Compound  System  Method  Remark  Second-order elastic constant C44 [GPa]  Second-order elastic constant C55 [GPa]  Second-order elastic constant C66 [GPa]
polar orthorhombic (Pca21) HfO2 with Sm on 6.25% of the cation sites and compensating vacancies on 1.56% of the O sites  stress-free, one quasi-random Hf30Sm2O63 cell, single domain, axis 1 the long one and 3 along the polarization as counted from fluorite  LDA  not checked against measurements  90  88  125
polar Pca2₁ phase of HfO2 with 12.5 cat.% Al and compensating vacancies on 3.12% of O sites  (111) thin film under -2% epitaxial strain, equal biaxial, one Hf28Al4O62 SQS supercell, single-domain, Cartesian 1 along the longest lattice vector of the polar cell, 3 along +P with fluorite as the zero of polarization  LDA  not checked against measurements; a more distorted form of the stress-free polar phase is lower  77  47  110
polar Pca2₁ phase of HfO2 with 3.12 cat.% Be and compensating vacancies on 1.56% of O sites  (111) thin film under 0% epitaxial strain, equal biaxial, one Hf31BeO63 SQS supercell, single-domain, Cartesian 1 along the longest lattice vector of the polar cell, 3 along +P with fluorite as the zero of polarization  r2SCAN+rVV10  not checked against measurements  94  91  129
polar o-phase (Pca21) HfO2 containing uncompensated O vacancies at a site concentration of 1.56%  single-domain (001)-oriented film, +2% biaxial strain, Hf32O63 supercell, axis 1 along the long axis, axis 3 along the polarization referenced to fluorite  LDA  not checked against measurements  92  89  125
polar orthorhombic (Pca21) HfO2 with Ba on 3.12% of the cation sites and compensating vacancies on 1.56% of the O sites  (111) film at +2% biaxial strain, one quasi-random Hf31BaO63 cell, single domain, axis 1 the long one and 3 along the polarization as counted from fluorite  r2SCAN+rVV10  not checked against measurements  87  71  109
polar Pca2₁ phase of Hf0.5Zr0.5O2 with 3.12 cat.% Ca and compensating vacancies on 1.56% of O sites  (001) thin film under -1% epitaxial strain, equal biaxial, one Zr16Hf15CaO63 SQS supercell, single-domain, Cartesian 1 along the longest lattice vector of the polar cell, 3 along +P with fluorite as the zero of polarization  r2SCAN+rVV10  not checked against measurements  90  91  129
polar Pca2₁ phase of HfO2 with 6.25 cat.% La and compensating vacancies on 1.56% of O sites  (001) thin film under +1% epitaxial strain, equal biaxial, one Hf30La2O63 SQS supercell, single-domain, Cartesian 1 along the longest lattice vector of the polar cell, 3 along +P with fluorite as the zero of polarization  r2SCAN  not checked against measurements  87  66  103
polar Pca2₁ phase of HfO2 with 6.25 cat.% Sr and compensating vacancies on 3.12% of O sites  (001) thin film under +2% epitaxial strain, equal biaxial, one Hf30Sr2O62 SQS supercell, single-domain, Cartesian 1 along the longest lattice vector of the polar cell, 3 along +P with fluorite as the zero of polarization  r2SCAN+rVV10  not checked against measurements  85  61  92
polar Pca2₁ phase of Hf0.5Zr0.5O2 with 6.25 cat.% La and compensating vacancies on 1.56% of O sites  (111) thin film under -2% epitaxial strain, equal biaxial, one Hf15Zr15La2O63 SQS supercell, single-domain, Cartesian 1 along the longest lattice vector of the polar cell, 3 along +P with fluorite as the zero of polarization  r2SCAN  not checked against measurements  84  77  110
polar Pca2₁ phase of Hf0.5Zr0.5O2 with 12.5 cat.% Gd and compensating vacancies on 3.12% of O sites  (111) thin film under -2% epitaxial strain, equal biaxial, one Hf14Zr14Gd4O62 SQS supercell, single-domain, Cartesian 1 along the longest lattice vector of the polar cell, 3 along +P with fluorite as the zero of polarization  LDA  not checked against measurements  75  77  104
polar orthorhombic (Pca21) HfO2 with Ni on 9.38% of the cation sites and compensating vacancies on 4.69% of the O sites  stress-free, one quasi-random Hf29Ni3O61 cell, single domain, axis 1 the long one and 3 along the polarization as counted from fluorite  r2SCAN+rVV10  not checked against measurements  71  74  98
polar orthorhombic (Pca21) ZrO2 with Sc on 6.25% of the cation sites, compensating vacancies on 1.56% of the O sites and uncompensated vacancies on 3.12% of the O sites  stress-free, one quasi-random Zr30Sc2O61 cell, single domain, axis 1 the long one and 3 along the polarization as counted from fluorite  r2SCAN+rVV10  not checked against measurements  79  79  109
polar orthorhombic Hf0.5Zr0.5O2 (space group Pca2_1) with 12.5% of the cations replaced by Y and 6.25% by W  zero stress, single Hf13Zr13Y4W2O64 SQS, single domain, axis 1 ∥ long axis, axis 3 ∥ P (fluorite reference)  r2SCAN  not checked against measurements  81  67  106
titanium-doped HfO2 in the polar Pca2_1 phase, Ti on 18.8% of cation sites  zero stress, single Hf26Ti6O64 SQS, single domain, axis 1 ∥ long axis, axis 3 ∥ P (fluorite reference)  HSE06  not checked against measurements  84  20  96
polar orthorhombic (Pca21) Hf0.5Zr0.5O2 with Al on 6.25% of the cation sites, Ce on 3.12% of the cation sites and compensating vacancies on 1.56% of the O sites  stress-free, one quasi-random Zr15Hf14Al2CeO63 cell, single domain, axis 1 the long one and 3 along the polarization as counted from fluorite  r2SCAN  not checked against measurements  81  65  107
tellurium-doped Hf0.5Zr0.5O2 in the polar Pca2_1 phase, Te on 6.25% of cation sites  zero stress, single Hf15Zr15Te2O64 SQS, single domain, axis 1 ∥ long axis, axis 3 ∥ P (fluorite reference)  PBEsol  not checked against measurements  85  88  119
polar orthorhombic (space group No. 29) ZrO2 with Sn on 6.25% of cation sites and uncompensated V_O on 1.56% of the O sublattice  zero stress, single Zr30Sn2O63 SQS, single domain, axis 1 ∥ long axis, axis 3 ∥ P (fluorite reference)  r2SCAN  not checked against measurements  80  71  107
polar orthorhombic (Pca21) HfO2 with Ca on 3.12% of the cation sites and Nb on 6.25% of the cation sites  stress-free, one quasi-random Hf29Nb2CaO64 cell, single domain, axis 1 the long one and 3 along the polarization as counted from fluorite  LDA  not checked against measurements  93  99  140
polar Pca2₁ phase of ZrO2 with 6.25 cat.% Y and compensating vacancies on 1.56% of O sites  (111) thin film under +2% epitaxial strain, equal biaxial, one Zr30Y2O63 SQS supercell, single-domain, Cartesian 1 along the longest lattice vector of the polar cell, 3 along +P with fluorite as the zero of polarization  r2SCAN  not checked against measurements  71  43  82
polar orthorhombic (Pca21) HfO2 with Gd on 12.5% of the cation sites and compensating vacancies on 3.12% of the O sites  (001) film at 0% biaxial strain, one quasi-random Hf28Gd4O62 cell, single domain, axis 1 the long one and 3 along the polarization as counted from fluorite  r2SCAN+rVV10  not checked against measurements  81  62  107
polar Pca2₁ phase of ZrO2 with 6.25 cat.% In and compensating vacancies on 1.56% of O sites  (111) thin film under +2% epitaxial strain, equal biaxial, one Zr30In2O63 SQS supercell, single-domain, Cartesian 1 along the longest lattice vector of the polar cell, 3 along +P with fluorite as the zero of polarization  r2SCAN+rVV10  not checked against measurements  75  55  93
titanium-doped Hf0.5Zr0.5O2 in the polar Pca2_1 phase, Ti on 25% of cation sites  zero stress, single Hf12Zr12Ti8O64 SQS, single domain, axis 1 ∥ long axis, axis 3 ∥ P (fluorite reference)  LDA  not checked against measurements  82  82  126
polar orthorhombic (Pca21) ZrO2 with Bi on 12.5% of the cation sites and compensating vacancies on 3.12% of the O sites  stress-free, one quasi-random Zr28Bi4O62 cell, single domain, axis 1 the long one and 3 along the polarization as counted from fluorite  HSE06  not checked against measurements  75  45  88
polar orthorhombic HfO2 (space group Pca2_1) with 12.5% of the cations replaced by La and 12.5% by Nb  zero stress, single Hf24La4Nb4O64 SQS, single domain, axis 1 ∥ long axis, axis 3 ∥ P (fluorite reference)  r2SCAN+rVV10  not checked against measurements  81  68  109
polar orthorhombic (Pca2_1) Hf0.5Zr0.5O2, La on 3.12% of cation sites, Ga on 3.12% of cation sites, compensating O vacancies on 1.56% of O sites  zero stress, single Hf15Zr15LaGaO63 SQS, single domain, axis 1 ∥ long axis, axis 3 ∥ P (fluorite reference)  r2SCAN  not checked against measurements  88  82  114
polar orthorhombic (Pca21) HfO2 with Al on 3.12% of the cation sites and V on 3.12% of the cation sites  stress-free, one quasi-random Hf30AlVO64 cell, single domain, axis 1 the long one and 3 along the polarization as counted from fluorite  PBEsol  not checked against measurements  79  77  113
polar Pca2₁ phase of HfO2 with 6.25 cat.% Y and compensating vacancies on 1.56% of O sites  (111) thin film under +3% epitaxial strain, equal biaxial, one Hf30Y2O63 SQS supercell, single-domain, Cartesian 1 along the longest lattice vector of the polar cell, 3 along +P with fluorite as the zero of polarization  r2SCAN+rVV10  not checked against measurements  78  29  85
polar Pca2₁ phase of HfO2 with 6.25 cat.% Sc and compensating vacancies on 1.56% of O sites  (111) thin film under +1% epitaxial strain, equal biaxial, one Hf30Sc2O63 SQS supercell, single-domain, Cartesian 1 along the longest lattice vector of the polar cell, 3 along +P with fluorite as the zero of polarization  LDA  not checked against measurements  86  86  124
tin-doped ZrO2 in the polar Pca2_1 phase, Sn on 18.8% of cation sites  zero stress, single Zr26Sn6O64 SQS, single domain, axis 1 ∥ long axis, axis 3 ∥ P (fluorite reference)  r2SCAN+rVV10  not checked against measurements  83  62  111
polar orthorhombic (Pca2_1) ZrO2, Y on 3.12% of cation sites, Ga on 3.12% of cation sites, compensating O vacancies on 1.56% of O sites  zero stress, single Zr30YGaO63 SQS, single domain, axis 1 ∥ long axis, axis 3 ∥ P (fluorite reference)  r2SCAN+rVV10  not checked against measurements  75  72  110
polar orthorhombic (Pca21) HfO2 with Sn on 3.12% of the cation sites  stress-free, one quasi-random Hf31SnO64 cell, single domain, axis 1 the long one and 3 along the polarization as counted from fluorite  r2SCAN  not checked against measurements  97  90  135
polar orthorhombic Hf0.5Zr0.5O2 (space group Pca2_1) with 12.5% of the cations replaced by Gd and 12.5% by Nb  zero stress, single Hf12Zr12Gd4Nb4O64 SQS, single domain, axis 1 ∥ long axis, axis 3 ∥ P (fluorite reference)  PBEsol  not checked against measurements  78  75  114